Relaxed structures from a DFT study of Ir at the coincidence interface of Cu(111) with Ru(0001)

They can include metastable forms and reference structures, such as a clean host or a free molecule. Learned potentials proposed many of the starting structures, and made any amorphous part.

A periodic cell (Cu107Ir), relaxed in r2SCAN:
108
Lattice="10.727 0 0 0 10.727 0 0 0 10.727" pbc="T T T"
Cu 0.008 0 0
Cu 3.566 -0.001 0
Ir 7.151 0 0
Cu 1.788 1.791 0
Cu 5.339 1.81 0
Cu 0.004 3.58 -0.001
Cu 3.57 3.58 0
Cu 7.15 3.585 0
Cu 1.787 5.363 0
Cu 5.36 5.363 0
Cu 8.942 5.363 0
Cu 0.005 7.146 0
Cu 3.571 7.146 0.001
Cu 7.151 7.142 0
Cu 1.787 8.936 0
Cu 5.341 8.915 0.002
Cu 8.963 8.916 0
Cu 1.788 0 1.791
Cu 5.339 -0.001 1.811
Cu 8.96 0.001 1.809
Cu 0.006 1.791 1.792
Cu 3.568 1.791 1.792
Cu 7.148 1.812 1.81
Cu 1.787 3.578 1.79
Cu 5.358 3.583 1.792
Cu 8.942 3.581 1.792
Cu 0.001 5.363 1.79
Cu 3.571 5.364 1.791
Cu 7.151 5.363 1.792
Cu 1.786 7.149 1.791
Cu 5.359 7.143 1.793
Cu 8.942 7.144 1.792
Cu 0.005 8.936 1.793
Cu 3.568 8.934 1.792
Cu 7.15 8.916 1.811
Cu 0.004 0 3.58
Cu 3.57 -0.001 3.581
Cu 7.15 0.001 3.583
Cu 1.787 1.791 3.579
Cu 5.359 1.791 3.583
Cu 8.941 1.791 3.582
Cu 0.001 3.578 3.578
Cu 3.573 3.577 3.578
Cu 7.15 3.58 3.581
Cu 1.787 5.364 3.577
Cu 5.36 5.362 3.58
Cu 8.941 5.363 3.579
Cu 0.001 7.149 3.578
Cu 3.574 7.149 3.579
Cu 7.15 7.146 3.581
Cu 1.788 8.936 3.58
Cu 5.359 8.935 3.583
Cu 8.942 8.936 3.581
Cu 1.787 0 5.364
Cu 5.36 0 5.364
Cu 8.941 0 5.363
Cu 0.001 1.791 5.362
Cu 3.573 1.79 5.364
Cu 7.15 1.791 5.364
Cu 1.787 3.578 5.363
Cu 5.36 3.577 5.364
Cu 8.94 3.578 5.364
Cu 0.001 5.364 5.363
Cu 3.574 5.363 5.364
Cu 7.151 5.363 5.364
Cu 1.788 7.149 5.364
Cu 5.361 7.148 5.364
Cu 8.941 7.15 5.363
Cu 0.002 8.937 5.363
Cu 3.574 8.936 5.365
Cu 7.151 8.936 5.364
Cu 0.005 0 7.146
Cu 3.571 0 7.147
Cu 1.787 1.791 7.147
Cu 5.36 1.79 7.146
Cu 8.942 1.791 7.144
Cu 0.001 3.578 7.149
Cu 3.574 3.578 7.149
Cu 7.151 3.58 7.146
Cu 1.788 5.363 7.15
Cu 5.361 5.363 7.148
Cu 8.941 5.364 7.147
Cu 0.002 7.149 7.15
Cu 3.574 7.149 7.15
Cu 7.151 7.146 7.146
Cu 1.788 8.936 7.149
Cu 5.36 8.935 7.146
Cu 8.943 8.935 7.144
Cu 7.152 10.726 7.144
Cu 1.787 0 8.936
Cu 8.963 0 8.917
Cu 0.006 1.792 8.935
Cu 3.569 1.79 8.934
Cu 7.151 1.811 8.916
Cu 1.788 3.577 8.937
Cu 5.359 3.582 8.935
Cu 8.942 3.583 8.934
Cu 0.003 5.363 8.936
Cu 3.573 5.363 8.937
Cu 7.151 5.364 8.935
Cu 1.788 7.148 8.937
Cu 5.359 7.145 8.935
Cu 8.943 7.144 8.935
Cu 0.006 8.935 8.935
Cu 3.568 8.935 8.935
Cu 7.154 8.915 8.918
Cu 5.341 10.725 8.918
Cu 8.96 1.812 10.726

A periodic cell (Cu108Ir), relaxed in r2SCAN:
109
Lattice="10.727 0 0 0 10.727 0 0 0 10.727" pbc="T T T"
Cu 0.073 7.193 0.073
Cu 3.5 7.19 0.073
Ir 1.788 0.035 1.787
Cu 5.44 0.119 1.787
Cu 8.86 0.115 1.786
Cu 7.15 1.834 1.786
Cu 3.601 1.86 1.785
Cu 10.697 1.856 1.786
Cu 1.784 3.637 1.786
Cu 5.446 3.555 1.786
Cu 8.853 3.553 1.786
Cu 3.843 5.266 1.786
Cu 10.45 5.265 1.785
Cu 7.151 5.405 1.786
Cu 1.781 6.1 1.787
Cu 5.392 7.202 1.786
Cu 8.908 7.204 1.787
Cu 1.792 8.198 1.787
Cu 7.148 8.998 1.786
Cu 3.834 9.123 1.786
Cu 10.472 9.12 1.789
Cu 0.073 7.189 3.501
Cu 3.5 7.19 3.499
Cu 3.619 0.09 3.619
Cu 7.151 0.052 3.605
Cu 10.678 0.087 3.621
Cu 5.389 1.842 3.605
Cu 8.912 1.842 3.605
Cu 1.783 1.86 3.6
Cu 3.606 3.598 3.608
Cu 7.15 3.627 3.605
Cu 10.693 3.601 3.607
Cu 5.397 5.416 3.614
Cu 8.901 5.416 3.615
Cu 7.149 7.203 3.583
Cu 5.394 8.988 3.613
Cu 8.905 8.986 3.611
Cu 1.788 5.266 3.847
Cu 1.784 9.121 3.833
Cu 5.381 0.048 5.381
Cu 8.918 0.048 5.383
Cu 1.786 0.119 5.439
Cu 3.603 1.842 5.388
Cu 7.15 1.841 5.383
Cu 10.695 1.842 5.389
Cu 1.786 3.554 5.448
Cu 5.38 3.632 5.381
Cu 8.919 3.631 5.382
Cu 3.615 5.417 5.399
Cu 7.15 5.429 5.381
Cu 10.686 5.415 5.399
Cu 1.786 7.203 5.393
Cu 5.351 7.203 5.352
Cu 8.949 7.203 5.353
Cu 3.611 8.988 5.394
Cu 7.151 8.976 5.38
Cu 10.689 8.987 5.397
Cu 7.15 0.042 7.15
Cu 3.604 0.052 7.149
Cu 5.381 1.841 7.148
Cu 3.605 3.627 7.15
Cu 7.149 3.636 7.15
Cu 5.381 5.429 7.15
Cu 3.582 7.203 7.15
Cu 1.786 8.998 7.149
Cu 5.379 8.977 7.149
Cu 10.696 0.052 7.15
Cu 1.786 1.834 7.151
Cu 8.918 1.839 7.151
Cu 10.694 3.625 7.151
Cu 1.786 5.405 7.15
Cu 8.919 5.429 7.151
Cu 7.15 7.204 7.15
Cu 10.718 7.202 7.15
Cu 8.922 8.976 7.152
Cu 5.381 0.049 8.917
Cu 8.919 0.048 8.919
Cu 1.788 0.115 8.861
Cu 3.604 1.841 8.91
Cu 7.15 1.839 8.916
Cu 10.696 1.84 8.913
Cu 1.787 3.554 8.853
Cu 5.381 3.631 8.918
Cu 8.919 3.631 8.918
Cu 3.614 5.417 8.9
Cu 7.15 5.429 8.918
Cu 10.685 5.416 8.902
Cu 1.787 7.204 8.907
Cu 5.352 7.203 8.948
Cu 8.949 7.203 8.949
Cu 3.611 8.987 8.903
Cu 7.15 8.976 8.921
Cu 10.69 8.987 8.905
Cu 1.787 5.268 10.452
Cu 1.79 9.12 10.469
Cu 3.622 0.088 10.679
Cu 7.148 0.052 10.695
Cu 10.682 0.085 10.681
Cu 5.388 1.843 10.694
Cu 8.912 1.84 10.694
Cu 1.788 1.857 10.698
Cu 3.606 3.6 10.691
Cu 7.151 3.625 10.693
Cu 10.693 3.598 10.692
Cu 5.398 5.415 10.685
Cu 8.902 5.416 10.684
Cu 7.15 7.202 10.717
Cu 5.395 8.987 10.688
Cu 8.905 8.987 10.69

A periodic cell (Cu90IrRu48), relaxed in r2SCAN with the first 25 atoms held:
139
Lattice="8.8487 2.1895 0 -6.3205 6.5684 0 0 0 23.3596" pbc="T T T"
Ru 1.865 1.82 19.224
Ru -0.64 2.51 19.224
Ru 6.286 2.876 19.211
Ru 3.736 3.631 19.201
Ru 1.248 4.398 19.211
Ru -1.245 5.075 19.206
Ru 5.706 5.415 19.201
Ru -3.764 5.81 19.211
Ru 3.176 6.228 19.201
Ru -6.305 6.564 19.224
Ru 0.625 6.946 19.206
Ru -1.931 7.631 19.206
Cu 0.414 1.442 21.442
Cu 3.009 1.428 21.478
Cu 5.542 1.465 21.459
Cu 1.751 3.516 21.503
Cu -0.872 3.696 21.478
Cu 6.797 3.752 21.503
Cu 0.398 5.747 21.459
Cu -4.779 5.815 21.503
Cu -2.171 5.871 21.459
Cu 1.633 7.959 21.478
Cu 4.341 3.645 21.597
Cu -3.459 3.742 21.597
Cu 2.886 5.696 21.597
Cu 1.692 0.719 0.175
Cu -2.111 2.905 0.221
Cu 0.403 2.878 0.176
Cu 2.972 2.883 0.22
Cu 5.532 2.877 0.229
Cu 8.026 2.872 0.174
Cu 1.654 5.036 0.233
Cu -3.385 5.126 0.235
Cu -0.868 5.083 0.19
Cu 0.431 7.237 0.188
Cu 2.941 7.249 0.22
Cu -2.083 7.284 0.19
Cu 4.216 5.076 0.279
Cu -0.831 2.128 2.258
Cu 1.693 2.148 2.26
Cu 4.237 2.147 2.27
Cu 6.775 2.126 2.262
Cu -2.102 4.334 2.273
Cu 0.414 4.319 2.265
Cu 2.955 4.326 2.293
Cu 5.498 4.324 2.291
Cu -5.872 6.523 2.257
Cu -3.352 6.546 2.269
Cu -0.826 6.518 2.254
Cu 1.703 6.51 2.269
Cu 4.231 6.529 2.295
Cu 0.452 1.394 4.331
Cu 2.975 1.409 4.332
Cu 5.508 1.393 4.316
Cu -3.342 3.582 4.344
Cu -0.822 3.572 4.326
Cu 1.7 3.586 4.338
Cu 4.237 3.587 4.341
Cu 6.774 3.574 4.331
Cu -4.597 5.786 4.335
Cu -2.078 5.777 4.32
Cu 0.449 5.77 4.316
Cu 2.979 5.777 4.341
Cu 1.727 7.963 4.321
Cu 1.734 0.661 6.408
Cu -2.069 2.818 6.397
Cu 0.451 2.831 6.406
Cu 5.509 2.835 6.383
Cu 8.054 2.834 6.397
Cu 2.973 2.855 6.403
Cu -3.321 5.029 6.392
Cu -0.803 5.016 6.366
Cu 1.724 5.036 6.391
Cu 4.25 5.031 6.406
Cu -2.07 7.222 6.372
Cu 0.472 7.22 6.356
Cu 3.013 7.23 6.393
Cu 4.217 2.099 8.429
Cu 6.774 2.088 8.418
Cu -2.036 4.244 8.435
Cu 0.483 4.286 8.444
Cu -0.779 6.464 8.373
Cu 1.772 6.511 8.417
Cu -0.801 2.067 8.491
Cu 1.721 2.106 8.496
Cu 2.987 4.314 8.479
Cu 5.503 4.26 8.46
Cu -5.825 6.487 8.479
Cu -3.303 6.463 8.453
Cu 4.294 6.477 8.473
Cu -1.925 5.653 10.447
Cu 0.565 5.824 10.422
Cu -0.897 7.869 10.414
Cu 2.96 1.252 10.534
Cu -0.648 3.53 10.537
Cu 6.713 3.462 10.532
Cu 1.681 8.02 10.5
Cu 0.471 1.359 10.59
Ir -3.252 3.491 10.634
Cu 4.185 3.492 10.557
Cu 1.788 3.584 10.557
Cu -4.566 5.723 10.555
Cu 3.006 5.837 10.567
Ru 1.469 0.373 12.816
Ru 3.38 2.201 12.821
Ru 0.807 2.891 12.813
Ru 7.825 3.25 12.821
Ru -1.707 3.658 12.831
Ru 5.287 4.009 12.812
Ru 2.717 4.693 12.839
Ru 0.178 5.436 12.837
Ru -2.35 6.231 12.831
Ru 4.588 6.569 12.827
Ru 2.11 7.246 12.838
Ru -0.388 8.028 12.832
Ru 1.89 1.814 14.94
Ru -0.643 2.538 14.945
Ru 6.315 2.909 14.94
Ru 3.791 3.64 14.945
Ru 1.255 4.362 14.937
Ru -1.282 5.094 14.925
Ru -3.807 5.823 14.943
Ru 0.626 6.914 14.921
Ru -1.901 7.657 14.916
Ru 2.524 8.738 14.944
Ru 5.674 5.456 14.965
Ru 3.157 6.182 14.966
Ru 3.363 2.171 17.094
Ru 0.832 2.907 17.095
Ru 7.786 3.261 17.108
Ru -1.69 3.631 17.104
Ru 5.256 3.988 17.12
Ru 2.726 4.731 17.122
Ru 0.198 5.463 17.075
Ru -2.316 6.19 17.084
Ru 4.637 6.552 17.121
Ru -4.847 6.918 17.099
Ru 2.097 7.283 17.099
Ru -0.432 8.005 17.075

A periodic cell (Cu90IrRu48), relaxed in r2SCAN with the first 25 atoms held:
139
Lattice="8.8487 2.1895 0 -6.3205 6.5684 0 0 0 23.3596" pbc="T T T"
Ru 1.865 1.82 19.224
Ru -0.64 2.51 19.224
Ru 6.286 2.876 19.211
Ru 3.736 3.631 19.201
Ru 1.248 4.398 19.211
Ru -1.245 5.075 19.206
Ru 5.706 5.415 19.201
Ru -3.764 5.81 19.211
Ru 3.176 6.228 19.201
Ru -6.305 6.564 19.224
Ru 0.625 6.946 19.206
Ru -1.931 7.631 19.206
Cu 0.414 1.442 21.442
Cu 3.009 1.428 21.478
Cu 5.542 1.465 21.459
Cu 1.751 3.516 21.503
Cu -0.872 3.696 21.478
Cu 6.797 3.752 21.503
Cu 0.398 5.747 21.459
Cu -4.779 5.815 21.503
Cu -2.171 5.871 21.459
Cu 1.633 7.959 21.478
Cu 4.341 3.645 21.597
Cu -3.459 3.742 21.597
Cu 2.886 5.696 21.597
Cu 1.683 0.735 0.174
Cu -2.12 2.922 0.218
Cu 0.394 2.895 0.174
Cu 2.964 2.899 0.219
Cu 5.524 2.893 0.232
Cu 8.017 2.888 0.174
Cu -3.395 5.142 0.231
Cu -0.877 5.101 0.188
Cu 1.645 5.052 0.232
Cu -2.092 7.302 0.189
Cu 0.422 7.253 0.188
Cu 2.93 7.266 0.218
Cu 4.208 5.092 0.277
Cu -0.849 2.161 2.253
Cu 1.674 2.18 2.254
Cu 4.22 2.178 2.269
Cu 6.757 2.157 2.264
Cu -2.119 4.367 2.269
Cu 0.396 4.353 2.264
Cu 2.938 4.357 2.289
Cu 5.481 4.357 2.288
Cu 1.683 6.541 2.269
Cu -5.891 6.554 2.254
Cu -3.37 6.575 2.265
Cu -0.845 6.551 2.254
Cu 4.211 6.56 2.289
Cu 0.423 1.443 4.322
Cu 5.482 1.44 4.319
Cu 2.947 1.455 4.322
Cu -3.37 3.63 4.337
Cu -0.85 3.622 4.322
Cu 1.675 3.633 4.329
Cu 4.214 3.633 4.337
Cu 6.748 3.62 4.328
Cu -4.627 5.831 4.327
Cu -2.105 5.823 4.319
Cu 0.42 5.819 4.319
Cu 2.952 5.821 4.337
Cu 1.699 8.008 4.322
Cu 1.695 0.72 6.39
Cu -2.106 2.882 6.39
Cu 0.418 2.899 6.391
Cu 2.94 2.914 6.389
Cu 5.477 2.899 6.384
Cu 8.018 2.895 6.39
Cu -3.359 5.086 6.384
Cu -0.839 5.082 6.369
Cu 1.692 5.097 6.385
Cu 4.218 5.09 6.4
Cu -2.107 7.286 6.368
Cu 0.436 7.283 6.368
Cu 2.975 7.286 6.389
Cu 4.184 2.18 8.426
Cu 6.729 2.178 8.429
Cu -2.086 4.324 8.431
Cu 0.447 4.377 8.433
Cu -3.355 6.526 8.43
Cu -0.831 6.55 8.39
Cu 1.723 6.578 8.429
Cu -0.843 2.164 8.465
Cu 1.691 2.182 8.464
Cu 5.467 4.348 8.467
Cu 2.957 4.382 8.468
Cu -5.877 6.546 8.463
Cu 4.243 6.538 8.467
Cu 5.378 1.433 10.431
Cu -2.024 5.735 10.436
Cu 0.481 5.925 10.437
Cu 2.954 1.309 10.512
Cu -0.716 3.697 10.519
Cu 1.758 3.678 10.548
Cu 6.674 3.665 10.547
Cu -4.611 5.741 10.545
Cu 1.582 8.081 10.513
Ir 0.428 1.441 10.608
Cu -3.316 3.599 10.568
Cu 4.168 3.612 10.567
Cu 2.972 5.877 10.57
Ru 1.478 0.369 12.8
Ru 3.404 2.192 12.827
Ru 0.814 2.884 12.798
Ru 7.819 3.24 12.799
Ru -1.727 3.64 12.829
Ru 5.295 4.004 12.833
Ru 2.735 4.687 12.834
Ru 0.186 5.411 12.846
Ru -2.343 6.215 12.848
Ru 4.605 6.56 12.834
Ru 2.109 7.229 12.826
Ru -0.381 8.004 12.846
Ru 1.892 1.81 14.934
Ru -0.643 2.528 14.935
Ru -1.274 5.082 14.925
Ru 0.635 6.908 14.925
Ru -1.9 7.648 14.924
Ru 2.53 8.732 14.935
Ru 6.309 2.897 14.953
Ru 3.784 3.636 14.959
Ru 1.263 4.364 14.955
Ru 5.678 5.443 14.958
Ru -3.792 5.81 14.956
Ru 3.166 6.18 14.961
Ru 3.365 2.168 17.101
Ru 0.834 2.905 17.096
Ru 7.787 3.257 17.097
Ru -1.689 3.628 17.102
Ru 5.257 3.985 17.119
Ru 2.728 4.731 17.118
Ru 0.199 5.46 17.079
Ru -2.314 6.185 17.081
Ru 4.639 6.548 17.119
Ru -4.844 6.914 17.096
Ru 2.1 7.28 17.101
Ru -0.429 8 17.081

A periodic cell (Cu90IrRu48), relaxed in r2SCAN with the first 25 atoms held:
139
Lattice="8.8487 2.1895 0 -6.3205 6.5684 0 0 0 23.3596" pbc="T T T"
Ru 1.865 1.82 19.224
Ru -0.64 2.51 19.224
Ru 6.286 2.876 19.211
Ru 3.736 3.631 19.201
Ru 1.248 4.398 19.211
Ru -1.245 5.075 19.206
Ru 5.706 5.415 19.201
Ru -3.764 5.81 19.211
Ru 3.176 6.228 19.201
Ru -6.305 6.564 19.224
Ru 0.625 6.946 19.206
Ru -1.931 7.631 19.206
Cu 0.414 1.442 21.442
Cu 3.009 1.428 21.478
Cu 5.542 1.465 21.459
Cu 1.751 3.516 21.503
Cu -0.872 3.696 21.478
Cu 6.797 3.752 21.503
Cu 0.398 5.747 21.459
Cu -4.779 5.815 21.503
Cu -2.171 5.871 21.459
Cu 1.633 7.959 21.478
Cu 4.341 3.645 21.597
Cu -3.459 3.742 21.597
Cu 2.886 5.696 21.597
Cu 1.712 0.736 0.174
Cu -2.09 2.923 0.22
Cu 0.424 2.896 0.177
Cu 2.992 2.901 0.22
Cu 5.554 2.895 0.227
Cu 8.049 2.889 0.172
Cu -3.363 5.141 0.233
Cu -0.847 5.102 0.191
Cu 1.673 5.053 0.236
Cu -2.062 7.302 0.187
Cu 0.451 7.254 0.19
Cu 2.96 7.265 0.221
Cu 4.237 5.093 0.277
Cu -0.79 2.163 2.256
Cu 1.734 2.182 2.259
Cu 4.279 2.178 2.267
Cu 6.817 2.161 2.258
Cu -2.061 4.366 2.274
Cu 0.453 4.353 2.27
Cu 2.994 4.359 2.292
Cu 5.538 4.358 2.288
Cu 1.74 6.541 2.273
Cu -5.832 6.556 2.255
Cu -3.312 6.576 2.263
Cu -0.787 6.552 2.256
Cu 4.269 6.56 2.292
Cu 0.512 1.446 4.326
Cu 5.571 1.443 4.311
Cu 3.035 1.454 4.323
Cu -3.285 3.628 4.342
Cu -0.764 3.621 4.333
Cu 1.759 3.636 4.338
Cu 4.295 3.632 4.335
Cu 6.835 3.625 4.327
Cu -4.539 5.832 4.331
Cu -2.021 5.823 4.319
Cu 0.502 5.818 4.325
Cu 3.034 5.824 4.342
Cu 1.785 8.013 4.317
Cu 1.814 0.724 6.397
Cu -1.993 2.883 6.403
Cu 0.531 2.902 6.41
Cu 3.05 2.914 6.39
Cu 5.593 2.902 6.371
Cu 8.142 2.904 6.392
Cu -3.246 5.083 6.39
Cu -0.732 5.079 6.379
Cu 1.794 5.099 6.399
Cu 4.323 5.088 6.402
Cu -1.987 7.284 6.362
Cu 0.553 7.289 6.36
Cu 3.084 7.291 6.387
Cu 4.332 2.184 8.398
Cu 6.889 2.192 8.408
Cu -3.193 6.532 8.43
Cu -0.672 6.549 8.38
Cu 1.858 6.586 8.428
Cu -0.698 2.161 8.495
Cu 1.819 2.187 8.478
Cu -1.953 4.316 8.456
Cu 5.595 4.347 8.464
Cu 0.565 4.371 8.471
Cu 3.072 4.379 8.473
Cu 4.37 6.535 8.458
Cu -5.722 6.564 8.473
Cu 5.598 1.454 10.381
Cu 3.14 1.392 10.468
Cu 4.291 3.589 10.543
Cu 6.816 3.655 10.537
Cu -1.784 5.748 10.451
Cu 0.683 5.931 10.459
Cu 1.805 8.14 10.503
Cu 0.582 1.469 10.589
Cu -3.171 3.559 10.578
Cu -0.577 3.634 10.566
Cu 1.872 3.647 10.566
Ir -4.384 5.793 10.608
Cu 3.121 5.856 10.571
Ru 1.424 0.367 12.832
Ru 3.368 2.203 12.829
Ru 0.811 2.888 12.82
Ru 7.801 3.245 12.826
Ru -1.714 3.621 12.838
Ru 5.285 4.008 12.832
Ru 2.715 4.685 12.831
Ru 0.151 5.415 12.824
Ru -2.381 6.205 12.821
Ru 4.597 6.533 12.821
Ru 2.091 7.232 12.827
Ru -0.417 8.002 12.834
Ru -0.651 2.529 14.95
Ru 6.306 2.894 14.936
Ru 1.247 4.359 14.938
Ru -1.292 5.085 14.92
Ru 0.618 6.905 14.915
Ru -1.914 7.645 14.908
Ru 2.517 8.728 14.946
Ru 1.881 1.812 14.951
Ru 3.781 3.635 14.952
Ru 5.67 5.447 14.972
Ru -3.813 5.813 14.954
Ru 3.153 6.174 14.954
Ru 3.361 2.168 17.103
Ru 0.829 2.905 17.097
Ru 7.781 3.256 17.101
Ru -1.691 3.628 17.105
Ru 5.253 3.983 17.114
Ru 2.723 4.73 17.113
Ru 0.193 5.461 17.072
Ru -2.32 6.186 17.081
Ru 4.634 6.548 17.121
Ru -4.85 6.915 17.105
Ru 2.092 7.278 17.107
Ru -0.436 7.999 17.075

A periodic cell (Cu90IrRu48), relaxed in r2SCAN with the first 25 atoms held:
139
Lattice="8.8487 2.1895 0 -6.3205 6.5684 0 0 0 23.3596" pbc="T T T"
Ru 1.865 1.82 19.224
Ru -0.64 2.51 19.224
Ru 6.286 2.876 19.211
Ru 3.736 3.631 19.201
Ru 1.248 4.398 19.211
Ru -1.245 5.075 19.206
Ru 5.706 5.415 19.201
Ru -3.764 5.81 19.211
Ru 3.176 6.228 19.201
Ru -6.305 6.564 19.224
Ru 0.625 6.946 19.206
Ru -1.931 7.631 19.206
Cu 0.414 1.442 21.442
Cu 3.009 1.428 21.478
Cu 5.542 1.465 21.459
Cu 1.751 3.516 21.503
Cu -0.872 3.696 21.478
Cu 6.797 3.752 21.503
Cu 0.398 5.747 21.459
Cu -4.779 5.815 21.503
Cu -2.171 5.871 21.459
Cu 1.633 7.959 21.478
Cu 4.341 3.645 21.597
Cu -3.459 3.742 21.597
Cu 2.886 5.696 21.597
Cu 1.679 0.748 0.174
Cu -2.124 2.933 0.219
Cu 0.39 2.907 0.174
Cu 2.959 2.913 0.22
Cu 5.52 2.906 0.232
Cu 8.014 2.901 0.175
Cu -0.882 5.113 0.187
Cu 1.64 5.066 0.231
Cu -3.399 5.155 0.229
Cu -2.096 7.315 0.19
Cu 0.416 7.266 0.19
Cu 2.926 7.278 0.219
Cu 4.204 5.104 0.278
Cu -0.857 2.186 2.258
Cu 1.667 2.203 2.256
Cu 4.211 2.203 2.27
Cu 6.751 2.181 2.263
Cu -2.128 4.389 2.269
Cu 0.387 4.376 2.263
Cu 2.928 4.384 2.289
Cu 5.474 4.379 2.291
Cu -5.899 6.578 2.255
Cu -3.379 6.599 2.263
Cu -0.855 6.574 2.255
Cu 1.675 6.565 2.271
Cu 4.205 6.584 2.291
Cu 0.411 1.476 4.326
Cu 2.936 1.49 4.323
Cu 5.472 1.476 4.312
Cu -3.381 3.662 4.341
Cu -0.862 3.658 4.326
Cu 1.661 3.668 4.33
Cu 4.198 3.671 4.337
Cu 6.737 3.655 4.331
Cu -4.637 5.866 4.329
Cu -2.12 5.858 4.319
Cu 0.408 5.853 4.317
Cu 2.941 5.86 4.34
Cu 1.69 8.044 4.323
Cu 1.68 0.768 6.397
Cu -2.119 2.924 6.395
Cu 0.402 2.942 6.395
Cu 5.457 2.945 6.379
Cu 8.006 2.941 6.399
Cu 2.92 2.963 6.388
Cu -3.374 5.131 6.388
Cu -0.854 5.129 6.369
Cu 1.675 5.148 6.388
Cu 4.201 5.137 6.405
Cu -2.119 7.335 6.361
Cu 0.421 7.33 6.361
Cu 2.962 7.335 6.394
Cu 4.151 2.243 8.42
Cu 6.699 2.242 8.419
Cu -2.097 4.37 8.434
Cu 0.424 4.42 8.431
Cu -3.364 6.589 8.425
Cu -0.853 6.608 8.375
Cu 1.705 6.644 8.431
Cu -0.85 2.21 8.48
Cu 1.664 2.239 8.474
Cu 2.928 4.444 8.473
Cu 5.444 4.405 8.471
Cu -5.877 6.615 8.481
Cu 4.231 6.593 8.472
Cu 5.342 1.521 10.422
Cu -2.041 5.802 10.416
Cu 0.435 5.947 10.414
Cu 2.897 1.391 10.506
Cu -0.72 3.719 10.527
Cu 6.67 3.781 10.542
Cu -4.584 5.81 10.539
Cu 0.445 1.536 10.587
Cu -3.319 3.668 10.569
Cu 1.717 3.727 10.557
Cu 4.128 3.684 10.568
Cu 2.957 5.927 10.583
Ir 1.612 8.185 10.58
Ru 1.471 0.364 12.812
Ru 3.405 2.183 12.826
Ru 0.828 2.883 12.821
Ru 7.803 3.236 12.788
Ru -1.719 3.611 12.83
Ru 5.282 4.001 12.831
Ru 2.738 4.685 12.842
Ru 0.184 5.397 12.828
Ru -2.345 6.201 12.836
Ru 4.607 6.554 12.845
Ru 2.11 7.223 12.843
Ru -0.372 7.992 12.833
Ru 1.893 1.804 14.933
Ru -0.637 2.53 14.948
Ru 6.321 2.894 14.929
Ru 1.266 4.353 14.947
Ru -1.275 5.081 14.915
Ru -3.8 5.814 14.935
Ru 0.637 6.896 14.93
Ru -1.899 7.641 14.922
Ru 2.528 8.726 14.942
Ru 3.792 3.625 14.961
Ru 5.68 5.444 14.959
Ru 3.17 6.164 14.986
Ru 3.365 2.163 17.098
Ru 0.836 2.901 17.102
Ru 7.789 3.257 17.097
Ru -1.687 3.626 17.098
Ru 5.259 3.982 17.116
Ru 2.729 4.726 17.121
Ru 0.199 5.455 17.08
Ru -2.314 6.182 17.078
Ru 4.643 6.548 17.122
Ru -4.842 6.913 17.102
Ru 2.102 7.279 17.1
Ru -0.429 7.999 17.078
